Simulation summary

compound & symmetry & system & theory & remark & result \\
\hline
perovskite CaTiO3 with 1 Nd for Ca and 1 Al for Ti in 8 formula units & - & one quasi-random cell, stress-free, space group P1, pseudocubic axes a ≤ b ≤ c, single domain at 0 K and fixed strain & LDA & the same calculation in r2SCAN+rVV10 missed its lab check; the perovskite cell's tilts and polarity may come from its cation order; the cell is polar, so this may be a frozen ferroelectric's response; r2SCAN+rVV10 overestimates undoped CaTiO3's permittivity & dielectric constant along b between fields of ±1 MV/cm 99.8; b-axis induced polarization at E = 1 MV/cm (stiffer bias polarity) 8.71 μC/cm²; energy storage density at 1 MV/cm along b, in the stiffer direction 3.97 J/cm³; field-induced polarization at 1 MV/cm along b in the softer sense 8.79 μC/cm²; stored energy density at 1 MV/cm along the b axis for the softer field polarity 3.97 J/cm³ \\
Ga diffusion along the Rh(111)/O-terminated α-quartz SiO2(0001) coincidence interface & - & 13:4 coincidence cell, rotation angle 13.9°, SiO2 strained by -1.5% and -1.5% & r²SCAN & this method missed its lab check; an idealized interface & migration energy of the Ga–vacancy pair on Rh sites along [-101] 2.07 eV; migration energy of the Ga–vacancy pair on Rh sites along [1-21] 2.07 eV; barrier to gallium migration by an interstitial or interstitialcy mechanism along [-101] 1.56 eV; barrier to gallium migration by an interstitial or interstitialcy mechanism along [1-21] 1.56 eV \\
wurtzite AlN & P63mc & Ca on Al's site next to Hf on Al's site, charge -1, spin 1/2, about C1 symmetry, nucleus: N with 4 Al at 1.87 to 1.90 Å, 3.59 Å from the atom with the most spin & DD-PBE0 on HSE06 geometries & - & isotropic hyperfine parameter A_iso of ¹⁴N 20.2 MHz; nitrogen-14 anisotropic hyperfine parameter (A∥ − a)/2 1.47 MHz; C_Q(¹⁴N) -0.29 MHz; net unpaired spin inside the atomic Voronoi polyhedron 0.042 electrons \\
a-GaZnO (Ga:Zn = 1:5) & - & Zn atom (bonded to 5 O; to 4 O without the defect; 2.74 Å from the defect) at interstitial H (charge -1; as a hydroxyl; nearest metals Zn at 2.5 Å, Zn at 2.6 Å, Zn at 2.7 Å, Zn at 2.8 Å and Zn at 2.9 Å) & HSE06 on r2SCAN geometries & such values missed their lab check; a learned potential made the glass; metals trap two of the electrons, and in HSE06 such forms are almost never as stable as charge +1; includes a lasting rearrangement of the glass & C_Q(⁶⁷Zn) 22.0 MHz \\
OH/H-terminated Si(100)-(2×1) (one of each per dimer, all OH on the same side of the dimer row) & - & band of the bend of OH bonded to Si (mixed with the Si-O stretch of OH bonded to Si; motion of the slab's own bonds; one mode per cell) at the reacting site after the step O-H* + O-MoO2Cl* → (O)2MoO2* + HCl (earlier: MoO2Cl2 binds at O-H and loses Cl as HCl), 1.2 nm² surface cell & rev-vdW-DF2 & not checked against measurements; the product may have lower forms & I_IR per cell (E ⊥ surface) 11 km/mol \\
nitrogen on the oxygen site with added hydrogen near the interface of a-Al2O3 on a-InGaZnO4 & - & at a depth of 6.5 Å in amorphous InGaZnO4 from interface 1 & HSE & one site in one model; the passivant doesn't stay bonded at the defect; this method missed its lab check & isotropic hyperfine coupling constant A_iso of the 14N nucleus with the most spin density, charge state +4 20.3 MHz \\
wurtzite GaN & P63mc & Mn on Ga's site next to interstitial N, charge +1, spin 2, about Cs symmetry, nucleus: Mn with 5 N at 1.83 to 2.03 Å, part of the defect and with the most spin & PBEsol on HSE06 geometries & not checked against measurements; a state with opposed spins is lower; not HSE06's ground state & ⁵⁵Mn NQCC (eQV_zz/h) 37.1 MHz \\
a-SiO2 (4.1 OH/nm²) & - & band of the O-H stretch of hydrogen-bonded OH bonded to Si (the lower in wavenumber of 2 such; one mode per cell) at the reacting site before the step O-H* + SiMe3(OEt) → O-SiMe2(OEt)* + CH4, 1.5 nm² surface cell & r2SCAN+rVV10 & such values missed their lab check in r2SCAN+rVV10; one small patch, and a learned potential made the glass & wave number (harmonic) 3443 cm^-1; ω_harm (D in place of H) 2510 cm^-1 \\
SiMe3(NMe2) adsorbed on 4H-SiC(000-1), with one H on each top C atom & - & molecular adsorbate, areal density 1.02 nm⁻² & ωB97M-V//r2SCAN+rVV10 & not checked against measurements & adsorption energy (negative if bound) -0.62 eV \\
bare (110)-oriented tungsten surface & - & W atom (in F3W; bonded to 3 F, and to 2 W of the surface) of the adsorbed product of the step WF4* → WF3* + F* (earlier: WF6 dissociates at its bond to F, then the fragment gives F to the face), areal coverage of 0.88 per square nanometer & RPBE ΔSCF on r2SCAN+rVV10 geometries & not checked against measurements; the product may have lower forms; less sure for a transition metal in a compound & shift in W 4f7/2 core ionisation energy (binding energy plus adsorbate-free surface work function) relative to tungsten attached to 6 F in WF6 gas -8.58 eV \\
single W adatom on Ir-substituted Cu(100) (Ir in 1/4 of the top layer) & - & - & GGA-PBEsol & not checked against measurements; the adatom is metastable, as it's lower once it enters or rearranges the surface; it may sink or react before it hops; the adatom is partly embedded, or the surface buckles under it; the added element's arrangement is assumed & lowest hopping diffusion barrier 0.502 eV; exchange diffusion barrier with a surface atom 0.143 eV \\
La-doped cubic SrTiO3 (Pm-3m) with 3.7% of the Sr sites substituted (6.2×10²⁰ cm⁻³) & - & periodic array of neutral dopants, at the undoped r2SCAN lattice, site symmetry m-3m & r²SCAN & not checked against measurements; forms that distort the whole host were lower & mean nearest-neighbour distance of lanthanum 2.713 angstrom; magnitude of the La off-centring from the lattice site 0.00 angstrom; ⟨d_NN⟩ of the replaced atom in the pure host 2.762 angstrom \\
SiO2 film on the Si(001) substrate & - & O atom (bonded to 2 Si at 1.61 to 1.65 Å with an angle of 153°; 3.5 Å from the defect's centre; 0.4 Å into the amorphous SiO2 from the interface) at a Si dangling bond (backed by three Si) (charge 0; spin moment 1 μB; 0.8 Å into the Si from the interface) in a stack & PBEsol ΔSCF on HSE06 geometries & atoms' shifts narrowly missed their lab check; one small model of the interface; the mean of any spin-split line & XPS binding-energy shift of O 1s from the same atom's defect-free value -0.01 eV \\
NaTaO3 with the perovskite structure & - & (110) epilayer, -2% equibiaxial strain, Pnma & DD-PBE0 on r2SCAN+rVV10 geometries & not checked against measurements & calculated bandgap energy 4.6 eV \\
InN(10-10) surface without adsorbates & - & reaction Ga(CH3)3(g) → Ga(CH3)2* + CH3* (dissociative adsorption; Ga(CH3)2 goes to the N atom and CH3 to the In atom) at two top atoms that face each other across a trough (bare In and bare N), 1.61 nm² supercell & RPBE//r2SCAN+rVV10 & not checked against measurements & E_ads before reaction (negative = bound) -0.40 eV; E(product) − E(separated reactants) -0.82 eV \\
a-GaZnO (Ga:Zn = 5:1) & - & O atom (bonded to 3 Ga; 3.76 Å from the defect) at interstitial H (charge +1; as a hydroxyl; nearest metals Ga at 2.4 Å, Ga at 2.5 Å, Ga at 2.5 Å, Zn at 3.0 Å and Ga at 3.1 Å) & HSE06 on r2SCAN geometries & such values missed their lab check; a learned potential made the glass & ¹⁷O quadrupole coupling C_Q (eQV_zz/h) 6.43 MHz \\